First-principles data

When SrCa2Cu2Si2 in R-3m, #166 is calculated with r²SCAN, the L* value is 79, the a* is -6, the CIELAB b* is 7 and the colour coordinate C* (CIELAB) is 9.